First-principles data

Crystal  Symmetry  Case  Method  Remark  Result  measured
SnGeO2  Pc  -  r²SCAN+rVV10  -  energy of mixing from GeO and SnO in the Pca21 structure -12.14 meV/atom  -
palmierite-type Ba3Nb2O8  -  tin on the niobium site, substitution level 1/4  PBEsol  -  net spin moment of the cell 1 μB; largest spin moment on one atom 0.231 μB  -
TlSe-type In0.5Ga0.5Se  I4/mcm, #140  -  r²SCAN+D3(BJ)-ATM  -  formation energy -0.63 eV per atom  -
Ta2W3  P4/mmm, #123  -  PET-OMAD-S (machine-learned potential)  -  elastic constant C44 75.97 GPa; Poisson's ratio (Hill average) 0.360; longitudinal speed of sound in a polycrystal 4.311 km/s; transverse speed of sound in a polycrystal 2.015 km/s; elastic Debye temperature 266.1 K  Ta0.40W0.60 (alloy, A2 (bcc), Im-3m): Debye temperature = 317 K (calorimetric, low-temperature limit)
Rh2Ni  P-3m1, #164  -  r2SCAN  -  net magnetic moment 0.35 μB per atom  -
NaLi2CrO4  I-42m, #121  (1 0 0) surface plane, film 7.5 angstroms in thickness  HISS  -  largest spin moment on one atom 0.915 μB  -
CuPtSb  F-43m  (110) surface, 6.4 Å film  HSE06  doubtful: it includes the strain energy of another functional's geometry  surface energy 0.93 J/m²  -
dihafnium sulfide (Hf2S)  P6_3/mmc, #194  -  TM  -  density of states within about 0.4 eV of the Fermi level 0.453 states/eV per atom  -
cobalt (Co)  P6/mmm, #191  (0001) surface plane, film 5.6 angstroms in thickness  HSE06  doubtful: the cells may be in different spin or electronic states, so their differences needn't come from the stated change  density of states within about 0.2 eV of the Fermi level 0.255 states/eV per atom; spin polarisation near the Fermi level -24.94 %; largest spin moment on one atom 2.147 μB  -
Pt6Ni2Al  -  film with its surfaces parallel to the (001) planes, thickness: approx. 8 Å, indexing: ordered cell, substitution: Pd for outermost Pt  PBEsol  -  density of states within about 0.2 eV of the Fermi level 1.299 states/eV per atom; spin polarisation near the Fermi level -19.72 %; largest spin moment on one atom 0.399 μB  -
ordered WSe1.5Te0.5  -  sulfur on the selenium site (site 1 of 3) in a sheet, doped with 16.7% sulfur  r2SCAN  doubtful  ionization potential 5.42 eV  -
CaLa2ZrO6  P2_1/c, #14  -  SG4  -  mean electron effective mass 1.93 electron masses  -
Cu2HgIn2S5  Cm, #8  (0 1 0) surface plane, film 3.9 angstroms in thickness  HSE06  -  calculated smallest direct gap 1.852 eV  -
MnV3Cr3Ru  Pmmm, #47  -  SevenNet-l3i5 (machine-learned potential)  -  formation energy -0.12 eV per atom  -
AlPt13Pd2  P4/mmm, #123  large pair separation  MACE-MPA-0 (machine-learned potential)  -  interaction energy of the pair (negative for attraction) -0.043 eV  -
AlSn5Ge8Te14  Cm, #8  middle impurity pair  r2SCAN  -  calculated gap between filled and empty levels 0.000 eV  -
InSbTe4  C2/m, #12  (0 1 0) surface plane, film 8.6 angstroms in thickness  PET-OMAD-S (machine-learned potential)  -  surface energy 0.33 J/m²  -
AgCN4H4  P-1  neutral H vacancy (site 3 of 4), 40-atom cell  r²SCAN+D4  doubtful: differences from other cells or methods may come from unequal k-meshes, smearings or other settings  largest spin moment on one atom 0.203 μB  -
YSc4N5  I4/m, #87  (1 0 0) surface plane, film 7.2 angstroms in thickness  PBEsol  -  ionization potential 3.53 eV  -
ruthenium dinitride (RuN2)  Pnnm, #58  bromine on the nitrogen site, substitution level 1/16  MACE-MPA-0 (machine-learned potential)  -  substitution energy 2.60 eV  -
TiSn3S2Se6  P3m1, #156  neutral titanium antisite on the tin site (site 2 of 3), 36-atom supercell, referenced to the pure elements  GAM  doubtful: it includes the strain energy of another functional's geometry  formation energy -1.25 eV  -
TiTaW2  F-43m, #216  -  HSE12s+SOC  -  density of states within about 0.2 eV of the Fermi level 0.989 states/eV per atom; mean Fermi velocity 5.401 10⁵ m/s  -
CoCuIn  Cmcm, #63  tin on the indium site, substitution level 1/8  r2SCAN  -  density of states within about 0.4 eV of the Fermi level 0.507 states/eV per atom; spin polarisation near the Fermi level 1.10 %; net spin moment of the cell 0.243 μB; largest spin moment on one atom 1.760 μB  -
rocksalt scandium arsenide  Fm-3m, #225  (0 0 1) surface plane, film 13.5 angstroms in thickness  r²SCAN+SOC  doubtful: it includes the strain energy of another functional's geometry  surface energy 0.74 J/m²  -